crystal	space group	system	method	vF (Fermi-surface average) [×10⁵ m/s]
Rh3Se8	R-3	r²SCAN geometry	HSE06 hybrid DFT	4.91
MgCuSn	F-43m	r2SCAN structure	r2SCAN meta-GGA	11.1